Computed values

We ran rVV10 on Zr<sub>4</sub>S<sub>2</sub>Se<sub>5</sub>Te (space group P3m1, no. 156) and found that its density of electronic states g(E) within roughly 0.4 eV on either side of the Fermi level is 0.266 states/eV per atom.

When Mn<sub>3</sub>N(11-20) (space group P-6m2, no. 187) (3.8 Å film) is calculated with PET-OMat-S (machine-learned potential), the surface formation energy is 2.81 J m⁻².

We ran HSE12s on TiCoAgAl(110) (space group P4mm, no. 99) (16.1 Å film) and found that its work function Φ is 4.16 eV.

We ran WC on Zn on the B site in Li<sub>2</sub>BF<sub>5</sub> (space group Fddd, no. 70) (1 in 4) and found that its computed widest band gap in the vicinity of the Fermi level is 6.386 eV and its computed occupied-unoccupied gap is 0.000 eV.